crystal	symmetry	system	method	remark	result
Ga6Sb5Bi	P-4m2	-	PET-OMAD-S (machine-learned potential)	-	energy of formation -0.09 eV per atom
Al₄Mg₃	No. 12	+2% biaxial strain in the (001) plane	r²SCAN	-	density of states at the Fermi level 0.367 states/eV per atom
GaScO₃	No. 140	-	SevenNet-l3i5 (machine-learned potential)	-	energy of formation -2.37 eV per atom
YGaN₂	No. 115	-	PBE	without LO-TO splitting	top optical phonon 583 cm⁻¹
PdNa₂I₆	No. 225	-	WC	-	lowest optical phonon at the zone centre (negative if imaginary) -49.56 cm⁻¹
Mn2GaB	Pmn21	-	LDA (VWN)	-	calculated band gap 0.00 eV
WTe₂ (tungsten ditelluride)	-	2D sheet, +1.6% uniaxial strain in its plane, at right angles to a shortest lattice vector	PBEsol	-	calculated smallest direct gap 1.142 eV
Ni₂PtFe	No. 99	-	PBE	-	Drude plasma energy (along c) 4.757 eV; resistivity times mean free path, ρλ (mean over directions) 6.455 10⁻¹⁶ Ω m²; resistivity times mean free path, ρλ (in the basal plane) 5.169 10⁻¹⁶ Ω m²; resistivity times mean free path, ρλ (along c) 12.86 10⁻¹⁶ Ω m²
MoZrCN	No. 160	-	RPBE	-	calculated band gap 0.00 eV
Al₂GaIn₃Sb₆	No. 115	+1% biaxial strain in the (001) plane	PBEsol	-	energy relative to the unstrained cell 1.301 meV/atom; mean in-plane stress, positive in tension 0.662 GPa
RuIr4Co3	P2	-	LAK	doubtful	volume 13.8 Å³ per atom
GeSiN₂O	No. 4	+2.4% biaxial strain in the (001) plane, other dimensions held	PET-OMat-S (machine-learned potential)	-	energy relative to the unstrained cell 13.34 meV/atom; mean in-plane stress, positive in tension 6.602 GPa